At the DFT-HSE06 level, monoclinic BiDy3O3 (C2/m, No. 12) (remark: 4f levels left out) shows a calculated E_g (direct) of 1.14 eV.
At the r2SCAN+rVV10 level, TaW7 (Im-3m) shows a net spin moment of 0.00 Bohr magnetons per atom.